At the ωB97M-V/SMD//B3LYP-D4 with no outer waters level, the aqueous conversion of [Ta(C3H6NO3)(OH)4] (octahedral, singlet, ligand bound by 1 alcohol O and 1 carboxyl O, protonated at amine N) to [Ta(C3H5NO3)(OH)3] (octahedral, singlet, ligand bound by 1 alcohol O, 1 amine N and 1 carboxyl O) (balanced by liquid water; ligand, in any protonation state: L-serinate) (remark: not checked against measurements) shows a standard Gibbs energy change at 25 °C of -10.2 kJ/mol.
According to r2SCAN-D4/SMD//B3LYP-D4 with no outer waters, the aqueous conversion of [Zr(C2H3O2)2(OH)2(H2O)] (distorted pentagonal bipyramidal, singlet, ligand bound by 4 carboxyl O) to [Zr(C2H3O2)2(OH)2(H2O)2] (octahedral, singlet, ligand bound by 2 carboxyl O) (balanced by liquid water; ligand, in any protonation state: acetate) (remark: not checked against measurements) has a standard Gibbs energy change at 25 °C of 4.7 kJ/mol.
According to ωB97M-V/SMD//B3LYP-D4 with no outer waters, the aqueous conversion of [Mg(NO3)(H2O)5]⁺ (octahedral, singlet, ligand bound by 1 O) to [Mg(NO3)(H2O)4]⁺ (octahedral, singlet, ligand bound by 2 O) (balanced by liquid water; ligand, in any protonation state: nitrate) (remark: not checked against measurements) has a standard Gibbs energy change at 25 °C of 2.6 kJ/mol.
At the ωB97M-V/SMD//B3LYP-D4 with no outer waters level, the aqueous conversion of [WO2Cl2(OH)(H2O)]⁻ (distorted octahedral, singlet) to [WO2Cl2(OH)]⁻ (square pyramidal, singlet) (any H2O consumed or released counted as liquid water) (remark: not checked against measurements) shows a standard Gibbs energy change at 25 °C of 7.9 kJ/mol.
At the LC-ωPBE-D3(BJ)/SMD//B3LYP-D4 with no outer waters level, the aqueous conversion of [Co(C2H4NO2)(OH)(H2O)3] (octahedral, quartet, ligand bound by 1 amine N and 1 carboxyl O) to [Co(C2H4NO2)(OH)(H2O)2] (trigonal bipyramidal, quartet, ligand bound by 1 amine N and 1 carboxyl O) (balanced by liquid water; ligand, in any protonation state: glycinate) (remark: not checked against measurements) shows a standard Gibbs energy change at 25 °C of -6.8 kJ/mol.
According to LC-ωPBE-D3(BJ)/SMD//B3LYP-D4 with no outer waters, the aqueous conversion of [HfCl5(H2O)]⁻ (octahedral, singlet) to [HfCl5(H2O)2]⁻ (pentagonal bipyramidal, singlet) (balanced by liquid water) (remark: not checked against measurements) has a standard Gibbs energy change at 25 °C of 26.9 kJ/mol.
According to r2SCAN-D4/SMD//B3LYP-D4 with no outer waters, the aqueous conversion of [Cu(C4H5O6)(H2O)5]⁺ (octahedral, doublet, ligand bound by 1 carboxyl O, protonated at alcohol O ×2 and carboxyl O) to [Cu(C4H5O6)(H2O)3]⁺ (octahedral, doublet, ligand bound by 1 alcohol OH and 2 carboxyl O, protonated at alcohol O, carboxyl O and coordinated alcohol O) (balanced by liquid water; ligand, in any protonation state: L-tartrate) (remark: not checked against measurements) has a standard Gibbs energy change at 25 °C of 2.9 kJ/mol.
According to ωB97M-V/SMD//B3LYP-D4 with no outer waters, the aqueous conversion of [FeF2(H2O)4] (octahedral, quintet) to [FeF2(H2O)2] (tetrahedral, quintet) (any H2O consumed or released counted as liquid water) (remark: not checked against measurements) has a standard Gibbs energy change at 25 °C of 11.5 kJ/mol.
According to PBE0-D3(BJ)/SMD//B3LYP-D4 with no outer waters, the aqueous conversion of [Ca(OH)2(H2O)6] (distorted dodecahedral, singlet) to [Ca(OH)2(H2O)4] (octahedral, singlet) (any H2O consumed or released counted as liquid water) (remark: not checked against measurements) has a standard Gibbs energy change at 25 °C of 5.9 kJ/mol.
At the r2SCAN-D4/SMD//B3LYP-D4 with no outer waters level, the transformation of the singlet [GeF4(OH)(H2O)]⁻ octahedron into the singlet [GeF4(OH)]⁻ trigonal bipyramid with water as solvent (any H2O consumed or released counted as liquid water) (remark: not checked against measurements) shows a standard Gibbs energy change at 25 °C of -0.9 kJ/mol.
According to PBE0-D3(BJ)/SMD//B3LYP-D4 with no outer waters, the aqueous conversion of [Cd(C2H7NO)(H2O)4]²⁺ (octahedral, singlet, ligand bound by 1 alcohol OH and 1 amine N, protonated at coordinated alcohol O) to [Cd(C2H7NO)(H2O)5]²⁺ (octahedral, singlet, ligand bound by 1 amine N, protonated at alcohol O) (balanced by liquid water; ligand, in any protonation state: ethanolamine) (remark: not checked against measurements) has a standard Gibbs energy change at 25 °C of 15.0 kJ/mol.
At the ωB97M-V/SMD//B3LYP-D4 with no outer waters level, the aqueous conversion of [Sr(HPO4)(H2O)7] (square antiprismatic, singlet, ligand bound by 1 phosphoryl O, protonated at phosphoryl O) to [Sr(HPO4)(H2O)6] (dodecahedral, singlet, ligand bound by 2 phosphoryl O, protonated at phosphoryl O) (balanced by liquid water; ligand, in any protonation state: phosphate) (remark: not checked against measurements) shows a standard Gibbs energy change at 25 °C of 3.3 kJ/mol.
According to ωB97M-V/SMD//B3LYP-D4 with 12 explicit outer waters and a learned potential's vibrations, the aqueous conversion of [SnCl2(H2O)4]²⁺ (octahedral, singlet) to [SnCl2(H2O)5]²⁺ (pentagonal bipyramidal, singlet) (balanced by liquid water) (remark: not checked against measurements; unsure by about 10 kJ/mol) has a standard Gibbs energy change at 25 °C of 20.0 kJ/mol.
According to LC-ωPBE-D3(BJ)/SMD//B3LYP-D4 with no outer waters, the [Ga(OH)2(H2O)4]⁺(aq) → [Ga(OH)2(H2O)3]⁺(aq) step (octahedral → TBP, both in the singlet state) (any H2O consumed or released counted as liquid water) (remark: not checked against measurements) has a standard Gibbs energy change at 25 °C of -6.3 kJ/mol.
At the PBE0-D3(BJ)/SMD//B3LYP-D4 with no outer waters level, the aqueous conversion of [Bi(C4H4O6)(H2O)5]⁺ (distorted pentagonal bipyramidal, singlet, ligand bound by 1 alcohol O and 1 carboxyl O, protonated at alcohol O and carboxyl O) to [Bi(C4H4O6)(H2O)4]⁺ (octahedral, singlet, ligand bound by 1 alcohol O and 1 carboxyl O, protonated at alcohol O and carboxyl O) (balanced by liquid water; ligand, in any protonation state: L-tartrate) (remark: not checked against measurements) shows a standard Gibbs energy change at 25 °C of -3.4 kJ/mol.
At the r2SCAN-D4/SMD//B3LYP-D4 with no outer waters level, the aqueous conversion of [BaF(OH)(H2O)7] (distorted tricapped trigonal prismatic, singlet) to [BaF(OH)(H2O)6] (square antiprismatic, singlet) (any H2O consumed or released counted as liquid water) (remark: not checked against measurements) shows a standard Gibbs energy change at 25 °C of -14.9 kJ/mol.
At the r2SCAN-D4/SMD//B3LYP-D4 with no outer waters level, the transformation of the singlet [SnCl2(OH)3(H2O)]⁻ octahedron into the singlet [SnCl2(OH)3]⁻ trigonal bipyramid with water as solvent (any H2O consumed or released counted as liquid water) (remark: not checked against measurements) shows a standard Gibbs energy change at 25 °C of 1.5 kJ/mol.
According to ωB97M-V/SMD//B3LYP-D4 with 12 explicit outer waters and a learned potential's vibrations, the aqueous conversion of [VOF2(H2O)3] (octahedral, doublet) to [VOF2(H2O)2] (trigonal bipyramidal, doublet) (any H2O consumed or released counted as liquid water) (remark: not checked against measurements; unsure by about 10 kJ/mol) has a standard Gibbs energy change at 25 °C of 19.0 kJ/mol.
At the LC-ωPBE-D3(BJ)/SMD//B3LYP-D4 with no outer waters level, the [Mg(NH3)(OH)(H2O)4]⁺(aq) → [Mg(NH3)(OH)(H2O)3]⁺(aq) step (octahedral → TBP, both in the singlet state) (any H2O consumed or released counted as liquid water) (remark: not checked against measurements) shows a standard Gibbs energy change at 25 °C of 5.8 kJ/mol.
According to PBE0-D3(BJ)/SMD//B3LYP-D4 with no outer waters, the aqueous conversion of [CeF(OH)(H2O)5]⁺ (distorted capped trigonal prismatic, doublet) to [CeF(OH)(H2O)4]⁺ (octahedral, doublet) (any H2O consumed or released counted as liquid water) (remark: not checked against measurements) has a standard Gibbs energy change at 25 °C of -11.4 kJ/mol.
According to ωB97M-V/SMD//B3LYP-D4 with 12 explicit outer waters and a learned potential's vibrations, the aqueous conversion of [Cu(C4H5O6)(H2O)5]⁺ (octahedral, doublet, ligand bound by 1 carboxyl O, protonated at alcohol O ×2 and carboxyl O) to [Cu(C4H5O6)(H2O)3]⁺ (square pyramidal, doublet, ligand bound by 1 alcohol OH and 1 carboxyl O, protonated at alcohol O, carboxyl O and coordinated alcohol O) (balanced by liquid water; ligand, in any protonation state: L-tartrate) (remark: not checked against measurements; unsure by about 10 kJ/mol) has a standard Gibbs energy change at 25 °C of 2.0 kJ/mol.
At the PBE0-D3(BJ)/SMD//B3LYP-D4 with no outer waters level, the aqueous conversion of [Ce(H3SiO4)(OH)(H2O)6]⁺ (square antiprismatic, doublet, ligand bound by 1 O, protonated at O ×3) to [Ce(H3SiO4)(OH)(H2O)5]⁺ (capped trigonal prismatic, doublet, ligand bound by 1 O, protonated at O ×3) (balanced by liquid water; ligand, in any protonation state: silicate) (remark: not checked against measurements) shows a standard Gibbs energy change at 25 °C of 7.2 kJ/mol.
According to LC-ωPBE-D3(BJ)/SMD//B3LYP-D4 with no outer waters, the aqueous conversion of [SnCl2(H2O)2] (seesaw, singlet) to [SnCl2(H2O)] (trigonal pyramidal, singlet) (balanced by liquid water) (remark: not checked against measurements) has a standard Gibbs energy change at 25 °C of -5.4 kJ/mol.
At the LC-ωPBE-D3(BJ)/SMD//B3LYP-D4 with no outer waters level, the aqueous conversion of [Zn(C6H6O7)(H2O)3] (octahedral, singlet, ligand bound by 1 alcohol OH and 2 carboxyl O, protonated at carboxyl O and coordinated alcohol O) to [Zn(C6H6O7)(H2O)5] (octahedral, singlet, ligand bound by 1 carboxyl O, protonated at alcohol O and carboxyl O) (balanced by liquid water; ligand, in any protonation state: citrate) (remark: not checked against measurements) shows a standard Gibbs energy change at 25 °C of 19.6 kJ/mol.
At the ωB97M-V/SMD//B3LYP-D4 with 12 explicit outer waters and a learned potential's vibrations level, the aqueous conversion of [La(C2H6O7P2)(H2O)6]⁺ (square antiprismatic, singlet, ligand bound by 2 phosphoryl O, protonated at alcohol O and phosphoryl O ×2) to [La(C2H6O7P2)(H2O)7]⁺ (capped square antiprismatic, singlet, ligand bound by 2 phosphoryl O, protonated at alcohol O and phosphoryl O ×2) (balanced by liquid water; ligand, in any protonation state: 1-hydroxyethane-1,1-diphosphonate) (remark: not checked against measurements; unsure by about 10 kJ/mol) shows a standard Gibbs energy change at 25 °C of 5.0 kJ/mol.
According to ωB97M-V/SMD//B3LYP-D4 with 12 explicit outer waters and a learned potential's vibrations, the aqueous conversion of [TiO(NH3)(H2O)4]²⁺ (octahedral, singlet) to [TiO(NH3)(H2O)5]²⁺ (pentagonal bipyramidal, singlet) (any H2O consumed or released counted as liquid water) (remark: not checked against measurements; unsure by about 10 kJ/mol) has a standard Gibbs energy change at 25 °C of 34.0 kJ/mol.
At the r2SCAN-D4/SMD//B3LYP-D4 with no outer waters level, the aqueous conversion of [Cu(C2H3O2)2(H2O)3] (square pyramidal, doublet, ligand bound by 2 carboxyl O) to [Cu(C2H3O2)2(H2O)4] (octahedral, doublet, ligand bound by 2 carboxyl O) (balanced by liquid water; ligand, in any protonation state: acetate) (remark: not checked against measurements) shows a standard Gibbs energy change at 25 °C of 9.9 kJ/mol.
At the PBE0-D3(BJ)/SMD//B3LYP-D4 with no outer waters level, the aqueous conversion of [ZrF5(H2O)]⁻ (octahedral, singlet) to [ZrF5(H2O)2]⁻ (pentagonal bipyramidal, singlet) (any H2O consumed or released counted as liquid water) (remark: not checked against measurements) shows a standard Gibbs energy change at 25 °C of 23.7 kJ/mol.
At the ωB97M-V/SMD//B3LYP-D4 with no outer waters level, the aqueous conversion of [Fe(C3H5NO2S)(H2O)3]⁺ (octahedral, sextet, ligand bound by 1 amine N, 1 carboxyl O and 1 thiol S) to [Fe(C3H5NO2S)(H2O)4]⁺ (octahedral, sextet, ligand bound by 1 amine N and 1 thiol S) (balanced by liquid water; ligand, in any protonation state: L-cysteinate) (remark: not checked against measurements; a ligand is largely a radical, so the oxidation state is only formal) shows a standard Gibbs energy change at 25 °C of 26.3 kJ/mol.
According to PBE0-D3(BJ)/SMD//B3LYP-D4 with no outer waters, the aqueous conversion of [CdF(H2O)5]⁺ (octahedral, singlet) to [CdF(H2O)6]⁺ (pentagonal bipyramidal, singlet) (balanced by liquid water) (remark: not checked against measurements) has a standard Gibbs energy change at 25 °C of 22.9 kJ/mol.
At the ωB97M-V/SMD//B3LYP-D4 with 12 explicit outer waters and a learned potential's vibrations level, the aqueous conversion of [Al(OH)2(H2O)3]⁺ (trigonal bipyramidal, singlet) to [Al(OH)2(H2O)4]⁺ (octahedral, singlet) (any H2O consumed or released counted as liquid water) (remark: not checked against measurements; unsure by about 10 kJ/mol) shows a standard Gibbs energy change at 25 °C of 0.0 kJ/mol.
According to PBE0-D3(BJ)/SMD//B3LYP-D4 with no outer waters, the aqueous conversion of [Ti(C2H4NO2)(OH)3(H2O)] (distorted octahedral, singlet, ligand bound by 1 O on N and 1 carbonyl O, protonated at amide N) to [Ti(C2H4NO2)(OH)3] (trigonal bipyramidal, singlet, ligand bound by 1 O on N and 1 carbonyl O, protonated at amide N) (balanced by liquid water; ligand, in any protonation state: acetohydroxamate) (remark: not checked against measurements) has a standard Gibbs energy change at 25 °C of -6.6 kJ/mol.